Within PBEsol ΔSCF on r2SCAN+rVV10 geometries, a Ge atom (in GeH3; bonded to 3 H, and to N of the surface) of reacted GeH4 (split into GeH3 (on N) and H (on Al)) on pristine AlN (10-10) facet (coverage 1.08 per nm²) (remark: not checked against measurements; a 3p hole stands in for the 3d one; other products may be lower) is found to have a germanium 3d5/2 core-electron binding energy shift (ΔCEBE) from Ge bonded to 4 H in gaseous GeH4 of -0.81 eV.

Within RPBE at r2SCAN's lattice, a pair made of a vacant N site and a B substitutional on Ga (Va_N–B_Ga) in wurtzite GaN (charge +1, C3v symmetry, local vibrational mode: the 3rd highest of 5, mostly of atoms other than the defect's B, 2-fold degenerate, in a phonon gap) (remark: its lab check passed, but had no case like this) is found to have a harmonic vibrational frequency of 471 cm-1.

A Ga atom (bonded to 5 O; 3.56 Å from the defect) at interstitial H (charge -1; as H on metal; nearest metals In at 1.8 Å, In at 2.3 Å, In at 2.7 Å, In at 3.0 Å and Ga at 3.2 Å) in amorphous In-Ga-Zn oxide (In:Ga:Zn = 3:1:1) was studied in HSE06 on r2SCAN geometries (remark: such values missed their lab check; a learned potential made the glass; usually not the lowest form at this charge), where its C_Q(⁷¹Ga) equals -24.2 MHz.

Within PBEsol on r2SCAN geometries, Os migration by the interstitial mechanism in NiSi (Pnma) (axes b < a < c) (remark: not checked against measurements) is found to have an Em along [010] of 3.16 eV, an upper-bound migration barrier for diffusion in the (001) plane of 3.67 eV, an upper bound on the 3D migration barrier of 3.68 eV, a transition-state solution energy of Os, highest saddle, vs. elemental bulk Os of 4.50 eV, an energy of the true interstitial relative to the lowest-energy configuration, in which it occupies a host site of 2.43 eV and an interstitial migration energy Em along a path that never takes a substitutional site of 1.73 eV.

A Zn atom (bonded to 4 O; 3.37 Å from the defect) at interstitial H (charge -1; as a hydroxyl; nearest metals Ga at 2.4 Å, Ga at 2.5 Å, In at 2.6 Å, In at 2.9 Å and Ga at 3.3 Å) in amorphous mixed oxide of indium, gallium and zinc in the atomic proportions 3:2:1 was studied in LAK on r2SCAN geometries (remark: such values missed their lab check; a learned potential made the glass; metals trap two of the electrons, and in HSE06 such forms are almost never as stable as charge +1), where its QCC C_Q for Zn-67 equals 29.6 MHz.

Within LDA, a rutile TiO2 supercell (16 formula units) with 1 Be and 1 W substituting for Ti atoms (lowest arrangement found, stress-free, space group P1, the ideal rutile cell's axes a ≤ b) (remark: the same calculation in r2SCAN+rVV10 missed its lab check; the rutile cell is partly reconstructed; the rutile cell can't hold a distortion that may lower it; the cell is polar, so this may be a frozen ferroelectric's response; undoped rutile TiO2 comes out much too soft) is found to have a frequency of the a-polarised soft phonon of 174 cm-1, a frequency of the b-polarised soft phonon of 161 cm-1, a soft phonon frequency for polarization along c of 85 cm-1, a soft-mode share of the a-axis lattice permittivity of 0.39, a soft-mode fraction of the ionic dielectric constant along b of 0.23 and a soft-mode share of the c-axis lattice permittivity of 0.21.

gaseous Mg(OAc)2 (name: bis(acetato)magnesium) was studied in binary-encounter-Bethe (BEB) theory on G0W0 levels//ωB97X-D3(BJ) (remark: not checked against measurements), where its ⟨σ_ion v⟩ for Maxwellian electrons at kT_e = 2 eV equals 2e-16 m³/s, its ⟨σ_ion v⟩ for Maxwellian electrons at kT_e = 3 eV equals 2.1e-15 m³/s, its ⟨σ_ion v⟩ for Maxwellian electrons at kT_e = 5 eV equals 1.7e-14 m³/s and its ⟨σ_ion v⟩ for Maxwellian electrons at kT_e = 10 eV equals 1e-13 m³/s.

Within CCSD(T)//ωB97X-D3(BJ), the gas-phase dissociative electron attachment e⁻ + As(NMe2)3 → As(NMe2)2⁻ + NMe2 (remark: not checked against measurements) is found to have a thermochemical onset at 0 K of 1.64 eV.

Within binary-encounter-Bethe (BEB) theory on G0W0 levels//ωB97X-D3(BJ), gaseous WOF4(OMe2) (name: (dimethyl ether)tetrafluorooxotungsten) (remark: not checked against measurements) is found to have a total EI cross section (12 eV) of 0.00350 Å², a total EI cross section (15 eV) of 0.448 Å², a total EI cross section (20 eV) of 3.34 Å², a total EI cross section (30 eV) of 8.86 Å², a total EI cross section (50 eV) of 14.5 Å² and a total EI cross section (70 eV) of 16.7 Å².

ZrO2:(La,Nb) in the polar Pca2₁ phase, on 6.25% and 6.25% of cation sites respectively ((001) film at -2% biaxial strain, one quasi-random Zr28La2Nb2O64 cell, lowest unconstrained path found for polarization reversal in 32 formula units) was studied in r²SCAN (remark: not checked against measurements), where its energy barrier to polarisation reversal, ΔEb equals 17.4 meV per formula unit.

Within r2SCAN+rVV10, the band of the umbrella of CH3 bonded to Ga (2 modes per cell) at the reacting site after the step GaMe3 → GaMe2* + Me* on bare Ru(0001) surface (1.0 nm² cell) (remark: not checked against measurements; the product may have lower forms) is found to have an out-of-plane IR intensity per cell of 0.3 km/mol.

Within rev-vdW-DF2, AlCl3 adsorbed at Al/Ni-terminated NiAl(110) with 1.2 nm⁻² of pre-adsorbed iPr-dad (1.64 nm² cell, iPr-dad: 1,4-diisopropyl-1,4-diazabutadiene) is found to have a shortest adsorbate-to-substrate Al–Ni bond distance of 2.35 Å, a minimum Al-Al bond length between adsorbate and surface of 3.03 Å, a shortest adsorbate-to-substrate Cl–Al bond distance of 2.52 Å and a max. Al-Cl bond length (adsorbate) of 2.29 Å.

Hf(NMe2)4 adsorbed on Ge(110), with one H on each top Ge atom (coverage 0.74 per nm², intact) was studied in RPBE-D3//r2SCAN+rVV10 (remark: not checked against measurements), where its electronic adsorption energy ΔE_ads, exothermic negative equals -0.58 eV.

the transition state of the gas-phase protolysis Ta(OH)2Br3 + H2O → Ta(OH)3Br2 + HBr (singlet path, step 2 of 2) was studied in ωB97X-D3(BJ), where its r(H–Br) for the bond made in the reaction equals 1.68 Å and its Mayer bond index of the H-Br bond that the reaction creates equals 0.61.

Within r2SCAN+rVV10, the band of the Si-O stretch of OH bonded to Si (2 modes per cell) at the reacting site after the step O-H* + MoO2Cl2 → O-MoO2Cl* + HCl on Si0.5Ge0.5(100) with OH at each dimer's Si site and H at its Ge site, arranged on alternate sides of the dimer row (1.2 nm² cell) (remark: not checked against measurements; one random arrangement of the alloy; the product may have lower forms) is found to have an out-of-plane IR intensity per cell of 46 km/mol.

Within HISS + one-dimensional multiphonon theory with HSE06 coupling, a pair made of a vacant Zr site and a vacant O site (Va_Zr–Va_O) in ordered Hf0.5Zr0.5O2 (Pc) (on the O site with 1 Hf + 2 Zr neighbours at a mean 2.11 Å, net spin 0 μB at charge 0 and 1 μB at charge -1) (remark: one charge is never the lowest (negative U); the carrier changes its orbital on the way; one vibration describes it poorly; the host also self-traps holes; other routes probably dominate; such values missed their lab check badly, and real capture can be far faster) is found to have a direct multiphonon hole capture cross-section at 300 K, charge state -1 of 7.7e-17 cm².